Computed values

A (112)-oriented surface of LaZn2AlGe (space group P4/nmm, tetragonal) (ZnGe termination above La2Zn2Al2) was studied in DFT-r2SCAN, where its isotropic part of the surface stress tensor (positive for tension) equals 1.8 N/m.
Within r2SCAN+U, a (001)-oriented surface of PbCrO(BO3) (space group Pnma, orthorhombic) (Pb termination above B, 2 O and O) is found to have an isotropic part of the surface stress tensor (positive for tension) of -0.1 N/m.
A (101)-oriented surface of Sr2IrO4 (space group I41/acd, tetragonal) (O termination above SrO and Ir) was studied in DFT-r2SCAN, where its isotropic part of the surface stress tensor (positive for tension) equals 1.3 N/m.
A (011)-oriented surface of Mg3TaRh4 (space group Pmmm, orthorhombic) (half a layer of MgRh termination above MgRh and TaRh) was studied in DFT-r2SCAN, where its isotropic part of the surface stress tensor (positive for tension) equals 1.2 N/m.
A (110)-oriented surface of Mn2VAl (space group Fm-3m, cubic) (Mn2VAl termination above Mn2VAl) was studied in DFT-r2SCAN, where its isotropic part of the surface stress tensor (positive for tension) equals 0.1 N/m.
The (0001) surface of Ti3O (space group P-31c) (ending in half a plane of O over 3 Ti) was studied in DFT-r2SCAN, where its isotropic part of the surface stress tensor (positive for tension) equals 0.5 N/m.
A (010)-oriented surface of CdZn2Te3 (space group Cc, monoclinic) (CdZnTe termination above Te) was studied in r2SCAN+rVV10, where its isotropic part of the surface stress tensor (positive for tension) equals 0.2 N/m.
A (101)-oriented surface of CeCuSb2 (space group P4/nmm, tetragonal) (Sb termination above CuSb) was studied in DFT-r2SCAN, where its isotropic part of the surface stress tensor (positive for tension) equals 0.8 N/m.